According to r²SCAN, an ordered alloy with Mg substituting for 1 of 8 In atoms in InP (F-43m, No. 216) (electrically neutral F-43m cell of In₇MgP₈, tensile test along [111], fully relaxed apart from the imposed strain) has an elastic strain energy per atom under a tensile strain of 1% of 0.7 meV per atom, an elastic strain energy per atom under a tensile strain of 2.5% of 4.2 meV per atom, an elastic strain energy per atom under a tensile strain of 5% of 17.0 meV per atom, an elastic strain energy per atom under a tensile strain of 7.5% of 38.5 meV per atom, an elastic strain energy per atom under a tensile strain of 10% of 68.6 meV per atom and an elastic strain energy per atom under a tensile strain of 12.5% of 106.1 meV per atom.
At the r2SCAN + T-matrix level, boron incorporated on the gallium sublattice in GaSb (neutral charge state) (remark: not checked against measurements) shows a f_res,min from the phonon scattering phase shifts, sharp or broad resonance of 2.8 THz.
According to r2SCAN molecular dynamics, the recoil ejection of HfCl from the surface of initially bare monoclinic HfO2(-111), then modified (O replaced by 2 Cl: 3.1 per nm²) (kick along the outward normal to the group HfCl as a whole with ligands that it shared with its neighbours, which has 4 Hf-O, 1 Hf-Cl and 1 Cl-Hf bonds to the surface and whose Hf lies 2.33 Å below the highest atom, 1.31 nm² cell at 0 K) (remark: not checked against measurements; it probably has to squeeze past another atom; the threshold for a recoil of one of its atoms alone could be quite different) has a minimum recoil energy for the Hf to leave as HfClO₂ of 24.6 eV.
According to r²SCAN, an ordered alloy with Mg substituting for 1 of 16 Ge atoms in Ge (Fd-3m, No. 227) (electrically neutral F-43m cell of Ge₁₅Mg, tensile test along [111], fully relaxed apart from the imposed strain) has a bond length d of the most stretched Ge–Ge pair at a tensile strain of 0% of 2.493 Å, a bond length d of the most stretched Ge–Ge pair at a tensile strain of 1% of 2.509 Å, a bond length d of the most stretched Ge–Ge pair at a tensile strain of 2.5% of 2.533 Å, a bond length d of the most stretched Ge–Ge pair at a tensile strain of 5% of 2.577 Å, a bond length d of the most stretched Ge–Ge pair at a tensile strain of 7.5% of 2.631 Å and a bond length d of the most stretched Ge–Ge pair at a tensile strain of 10% of 2.694 Å.
At the DFT-LDA level, Ruddlesden-Popper Sr4Ti3O10 with 1 K for Sr and 1 Ta for Ti in 2 formula units (lowest arrangement found, stress-free, space group C2, the ideal Ruddlesden-Popper cell's axes a ≤ b, single domain at 0 K and fixed strain) (remark: the same calculation in r2SCAN+rVV10 missed its lab check) shows an average static dielectric constant of 69.3, a static εr (E ∥ a) of 91.5, a static permittivity εb of 93.3 and a static k value in the c direction of 23.1.
At the r2SCAN+rVV10 level, a shorted capacitor of wurtzite AlN (0001) between Ru(0001) electrodes (16 cation planes thick, hcp Ru strained to fit the film, abrupt single-domain model, planes counted from the interface that the polarization points away from) (remark: not checked against measurements) shows a local cation–anion polar displacement normal to the interface at cation plane 7 of 0.59 Å, a local cation–anion polar displacement normal to the interface at cation plane 8 of 0.59 Å, a local cation–anion polar displacement normal to the interface at cation plane 9 of 0.59 Å, a local cation–anion polar displacement normal to the interface at cation plane 10 of 0.59 Å, a local cation–anion polar displacement normal to the interface at cation plane 11 of 0.59 Å and a local cation–anion polar displacement normal to the interface at cation plane 12 of 0.59 Å.
According to r2SCAN+rVV10, the reaction Sc* + PEt3(g) → Sc(PEt3)* at a top Sc atom (originally bonded to 5 F) on ScF₃(100) (5-fold-coordinated site) (1.62 nm^2 surface supercell) (remark: not checked against measurements; includes a rearrangement of the surface) has a reaction energy of the ligand's uptake of -1.86 eV.
According to GGA-PBEsol, interstitial cobalt in rutile SnO₂ (at the global minimum of its migration energy profile) (remark: the supercell may bias an open shell's anisotropy; not checked against measurements) has a lowest eigenvalue of the elastic dipole tensor in charge state +3, with the Fermi level at the VBM (positive for lattice expansion) of 1.8 eV, an intermediate principal double-force moment of the defect (elastic dipole, positive = expansive), charge +3, Fermi level at the top of the valence band of 4.7 eV and a P_max(q = +3, EF = E_VBM), largest eigenvalue of the elastic dipole tensor (positive = expansion) of 14.4 eV.
According to transition-state theory on rev-vdW-DF2//r2SCAN+rVV10, the reaction N-H* + Ta(NtBu)(NMe2)3 → N-Ta(NtBu)(NMe2)2* + HNMe2 (first ligand exchange) on (0001) face of β-Si₃N₄ bearing 6.0 NH₂ and 6.0 NH per 100 Å² (slab area 1.50 nm² per cell) (remark: r2SCAN+rVV10 missed its lab check on barriers) has a log10 of the first-order rate constant in s⁻¹ for barrier crossing from the adsorbed state at 100 °C of 3.5, a log10 of the first-order rate constant in s⁻¹ for barrier crossing from the adsorbed state at 200 °C of 5.4, a log10 of the first-order rate constant in s⁻¹ for barrier crossing from the adsorbed state at 300 °C of 6.7 and a log10 of the first-order rate constant in s⁻¹ for barrier crossing from the adsorbed state at 400 °C of 7.5.
According to optB88-vdW//rev-vdW-DF2, the reaction CH3OH* → CH2OH* + H* on Ru(0001) precovered with 2.9 PF3 per nm² (1.02 nm² cell) (remark: not checked against measurements) has a reaction energy E_rxn, non-interacting separate adsorbates of 0.04 eV.
According to DD-PBE0 on HSE06 geometries, the carbon-chlorine pair (C(Al)–Cl(O)) in alpha-Al₂O₃ (R-3c, No. 167) (charge +1, spin 1/2, about C1 symmetry, nucleus: Al with 6 O at 1.85 to 2.17 Å, 2.8 Å from the atom with the most spin) has a ²⁷Al CQ of 6.85 MHz and an atomic spin population (Voronoi partitioning) of 0.003 electrons.
According to r²SCAN, diffusion of interstitial cadmium in Ta₄N₃ (I4/mmm, No. 139) (rock-salt (B1) derivative with ordered vacancies) has a QTAIM (Bader) net atomic charge of Cd at the saddle point of -0.86 e, a magnetic moment of Cd at the transition state of 0 Bohr magnetons, a relaxation volume at the saddle point of 26.7 Å^3, a shortest Cd–Ta separation in the transition-state geometry of 2.45 Å and a shortest Cd–N separation in the transition-state geometry of 2.85 Å.
At the r2SCAN with semicore states level, an O atom (bonded to 3 In and 1 Ga at 1.90 to 2.32 Å) in amorphous In-Ga-O with In:Ga = 2:1 (no defects, quench #3) (remark: such values missed their lab check; a learned potential made the glass; the sign means little, as η is near 1) shows a ¹⁷O quadrupole coupling C_Q (eQV_zz/h) of -1.88 MHz.
At the PBEsol on HSE06 geometries level, Pd on Ti's site in rutile TiO2 (P42/mnm) (charge +1, spin 1/2, about C1 symmetry, nucleus: Ti with 6 O at 1.80 to 2.16 Å, 2.16 Å from the atom with the most spin) (remark: a lower, rearranged state exists) shows an atomic spin population (Voronoi partitioning) of -0.011 electrons.
At the optB88-vdW//rev-vdW-DF2 level, the reaction Rh(CH2CHCHCH2)(Cp)* → Rh(CH2CHCHCH2)* + (Cp)* on Rh(211) precovered with 7.9 NH per nm² (cell cross-section 1.78 nm^2) (remark: the same calculation in rev-vdW-DF2 missed its lab check on clean surfaces' barriers) shows an activation energy from the adsorbed reactant of 0.54 eV and a transition-state energy referenced to the vapour-phase reactant of -0.61 eV.
According to PBE0-D3(BJ) on r2SCAN+rVV10 geometries, the reaction Si-H + HCl → Si-Cl + H2 of one molecule with one Si-H bond in amorphous H₁₂Si₁₀₈ (a-Si:H, 10 at.% H) (single Si–H bond (1.49 Å) chosen for a low TS energy, attacked Si with neighbours H at 1.49, Si at 2.40, Si at 2.44, Si at 2.47 Å, leaving H with 1 Si neighbours) (remark: a learned potential made the glass) has a calculated Eg (Γ point, unreacted cell without the molecule) of 2.33 eV, a calculated band gap Eg of the simulation cell (Γ point, pre-reactive complex) of 2.33 eV and a calculated zone-centre energy gap of the cell at the product geometry of 2.29 eV.
At the PBEsol on HSE06 geometries level, the gallium-vacancy pair (Ga(Zr)–V(O)) in monoclinic ZrO₂ (P2₁/c, No. 14) (charge -2, spin 1/2, on the O site with 3 Zr at a mean 2.09 Å, about C1 symmetry, nucleus: Zr with 7 O at 2.05 to 2.28 Å, 3.38 Å from the atom with the most spin) (remark: hardly checked against measurements for such a metal; the orbital term is left out, and may be large; the isotropic part lacks core polarization) shows an axial hyperfine parameter b of ⁹¹Zr (defined by A∥ = a + 2b) of -2.02 MHz.
According to r2SCAN-D4/SMD//B3LYP-D4, Si(CH₃)F₂–OSiH₃ + F⁻(aq) (Si–O cleavage, low-k OSG cluster model) (plus 3 explicit H2O, etchant conc. 1 M, proceeding associatively) (remark: this method missed its lab check; the change with temperature is unreliable; rough, as its top isn't a saddle) has a log₁₀(k_TST/s⁻¹) per bond (80 °C, [etchant] = 1 M) of 1.5.
At the r2SCAN-D4//ωB97X-D3(BJ) level, the gas-phase dissociative ionization e⁻ + InCl(NMe2)2 → InCl(NMe2) + NMe2⁺ (rearranged) + 2 e⁻ (remark: not checked against measurements) shows a 0 K thermochemical limit for the reaction of 7.83 eV.
At the PBEsol on r2SCAN geometries level, a single interstitial Ir atom in a-TiO₂ (average of the lowest-energy sites of the cells) (remark: not checked against measurements; a learned potential made the glass) shows a (+/3+) transition level above the valence band of 1.80 eV.
According to r2SCAN ΔSCF, Mg on Ga's site next to interstitial Li in zinc-blende GaAs (F-43m) (charge 0, atom: As with 3 Ga at 2.45 to 2.46 Å, 1 Li at 2.48 Å and 1 Mg at 2.60 Å, 2.5 Å from the defect) (remark: such values missed their lab check; one k-point can split like atoms by about 0.3 eV) has a ΔBE(As 3d) vs. defect-free bulk of -0.25 eV, an initial-state As 3d binding-energy shift with respect to the pristine crystal of -0.32 eV and a core-hole screening component of the arsenic 3d XPS chemical shift vs. the defect-free crystal of 0.07 eV.
At the RPBE on rescaled r2SCAN geometries level, a freestanding 1.18-nm-thick (111)-oriented thin film of Mo (Im-3m, No. 229) (13-atomic-layer slab, ordered N adsorption on the top side at a coverage of 5.8 × 10¹⁴ atoms/cm²) (remark: this method missed its lab check on elements' work functions) shows a (Φ_top + Φ_bottom)/2 of 3.85 eV.
According to r²SCAN, K impurity in Nb₄N₃ (I4/mmm, No. 139) (element-rich limits at μi = μi(pure element) or where a vacancy formation energy reaches zero, other compounds neglected) (remark: this method missed its lab check; this route is in doubt) has an equilibrium activation energy Q for diffusion via Nb vacancies in the Nb-rich limit, measured from its lowest-energy site of 5.15 eV and an equilibrium activation energy for diffusion by the Nb vacancy mechanism, relative to its most stable site (N-rich limit) of 3.52 eV.
At the ωB97M-V//ωB97X-D3(BJ) level, the reactant complex of the gas-phase protolysis TaI5 + CH3CH2OH → Ta(CH3CH2O)I4 + HI (singlet) (remark: not checked against measurements) shows a ΔH_298 with respect to the isolated reactants of -84.8 kJ/mol.
At the PBEsol on HSE06 geometries level, the magnesium-tin pair (Mg(Ga)–Sn(Ga)) in monoclinic Ga₂O₃ (charge +1, spin 1/2, on the Ga site with 6 O at a mean 2.00 Å and the Ga site with 6 O at a mean 2.00 Å, about C1 symmetry, nucleus: Ga with 6 O at 1.93 to 2.09 Å, 2.09 Å from the atom with the most spin) (remark: the isotropic part lacks core polarization) shows a ⁶⁹Ga isotropic hyperfine coupling of -39.9 MHz and a b(⁶⁹Ga) (axial hf term, A∥ = a + 2b) of -0.39 MHz.
According to RPBE, tantalum incorporated on the zirconium sublattice in rock-salt ZrN (Fm-3m, No. 225) (remark: not checked against measurements) has a principal value of the isotropic elastic dipole tensor, P (positive = expansive) of -4.8 eV.
At the optB88-vdW//rev-vdW-DF2 level, the TaSi₂(10-12) surface reaction TaI₅* → TaI₄* + I* (Si-terminated slab, 11.8 at./nm² of preadsorbed Si) (cell cross-section 1.53 nm^2) (remark: the same calculation in rev-vdW-DF2 missed its lab check on clean surfaces' barriers; the saddle has no imaginary mode on a rigid slab; the clean surface was searched harder than the layer; the clean surface's value is doubtful) shows a transition-state destabilization relative to the clean surface, both energies referenced to the gas (positive = less stable) of 0.45 eV.
According to DD-PBE0 on HSE06 geometries, the aluminum-tantalum pair (Al(Hf)–Ta(Hf)) in ordered Hf₀.₅Zr₀.₅O₂ (Pc, No. 7) (polar orthorhombic phase, Hf and Zr in alternate (001) planes, charge -1, spin 1/2, about C1 symmetry, nucleus: Zr with 7 O at 2.02 to 2.31 Å, 3.43 Å from the atom with the most spin) (remark: not checked against measurements) has a quadrupolar coupling constant of ⁹¹Zr of -26.3 MHz.
According to RPBE//r2SCAN+rVV10, the reaction H(g) + Br* → HBr(g) (abstraction by a radical) at a surface Si atom on Br-covered Si(111) (1.15 nm² cell) (remark: not checked against measurements; its electronic state is in doubt) has a reactant adsorption energy (negative if bound) of -0.34 eV.
At the HISS level, N_O defect near the interface between amorphous Al₂O₃ and the amorphous InGa₃Zn₂O₈ beneath it (1.8 Å into the amorphous Al2O3 from interface 1, at a site bonded to 2 Al + 1 Ga, Fermi level at the VBM of amorphous InGa3Zn2O8, against N2 molecules and O2 molecules) (remark: one site in one model; not checked against measurements) shows an E_f (q = +1) of 2.52 eV, an E_f (q = 0) of 4.86 eV and an E_f (q = -1) of 8.07 eV.
According to dielectric-dependent r2SCAN hybrid on r2SCAN geometries, interstitial Li at the C core of the 30° Shockley partial in SiC (F-43m) (Burgers vector 1/6⟨112⟩, line along ⟨110⟩, glide plane (111), core structure: glide set, with its core atoms paired along the line, one defect per 12.3 Å of line) (remark: the same calculation in r2SCAN missed its lab check in Si) has a defect–dislocation binding energy for q = +1, positive for attraction of 0.47 eV.
At the PBEsol (partly with r2SCAN force constants) + T-matrix and Boltzmann transport level, Ru on In's site in bixbyite In2O3 (Ia-3) (S6-symmetric In site, charge +2, 3 unpaired electrons, no free-carrier scattering) (remark: the same calculation in r2SCAN missed its lab check on dopants that give free carriers; the defect's scattering is probably a little low; leaves out scattering by the defect's spin or reorientation; the change in the bonds probably reaches beyond the atoms calculated) shows a lattice thermal conductivity κL (300 K, 1e17 defects/cm³) of 12.8 W/m·K, a phonon thermal conductivity at 300 K and a defect density of 1 × 10¹⁸ cm⁻³ of 12.8 W/m·K, a kL (300 K, defect conc. 1e19 cm⁻³) of 12.7 W/m·K, a lattice thermal conductivity at 300 K for a defect concentration of 1 × 10²⁰ cm⁻³ of 11.8 W/m·K and a phonon thermal conductivity at 300 K and a defect density of 1 × 10²¹ cm⁻³ of 8.49 W/m·K.